compound	space group	case	theory	result
Rb₂YNpTe₄	P2/m	-	r2SCAN+rVV10 shifted to the HSE06 gap	calculated onset above band gap 0.10 eV; onset of direct absorption at 10 per μm 2.41 eV; direct absorption at 589 nm 2.6 per μm; efficiency of an ideal solar cell 0.5 μm thick by direct absorption 23.0 %
CaMg₅Au₂	Immm	-	r²SCAN	resistivity times mean free path along worst axis 13.6 ×10⁻¹⁶ Ω m²
NaMnAsO₄	Pnma	-	r2SCAN+U shifted to the HSE06 gap	refractive index at 589 nm (along a) 1.76; refractive index at 589 nm (along b) 1.74; refractive index at 589 nm (along c) 1.77
Y₂PtZn₁₆	R3m	-	r²SCAN	states at the Fermi level per eV per atom of its element (Y 4d) 0.98; states at the Fermi level per eV per atom of its element (Pt 5d) 0.22; states at the Fermi level per eV per atom of its element (Zn 3d) 0.008
Ba3Ir2Zn7	I4/mmm	-	r²SCAN	nearest neighbours (Ir–Zn) 2.39 Å; nearest neighbours (Ba–Zn) 3.43 Å
Sc₄C₂BiP	P6̄m2	-	r²SCAN	electrons per atom (filled shells, Sc 3d) 1.7; electrons per atom (filled shells, C 2p) 3.5; band centre from the Fermi level (filled shells, C 2p) -1.85 eV; electrons per atom (filled shells, Bi 6s) 1.8; band centre from the Fermi level (filled shells, Bi 6s) -11.11 eV; electrons per atom (filled shells, Bi 6p) 3.5
Y₃SnSe₆	Cmc2₁	Mössbauer hyperfine parameters of 119Sn	r2SCAN+rVV10	isomer shift against CaSnO3 or SnO2 (Sn) 2.52 mm/s; quadrupole splitting (Sn) -0.40 mm/s; field gradient Vzz (Sn) 4.61 ×10²¹ V/m²; field gradient's asymmetry (Sn) 0.60
C18H20MnN4O8	P-1	-	r2SCAN+rVV10	volume 9.1 Å³/atom
chalcopyrite BeSnP₂	-	-	r²SCAN	electron density of states mass 0.79 m_e; effective density of conduction states at 300 K 1.8e+19 per cm³; distance to the next conduction band 0.12 eV; hole mass 0.36 m_e; hole density of states mass 0.87 m_e; effective density of valence states at 300 K 2.1e+19 per cm³
C₁₇H₂₂O₅S	P1	-	r2SCAN+rVV10	energy above hull 178 meV/atom; cohesive energy 4.70 eV/atom; density 1.44 g/cm³
synchysite CaCe(CO₃)₂F	-	-	r2SCAN+U	other spins edge below the valence band top 2.09 eV; other spins edge above the conduction band bottom 0.85 eV
C₁₄H₁₂N₆O₆Zn	P2₁/c	-	r2SCAN+rVV10	mean electron mass 4.10 m_e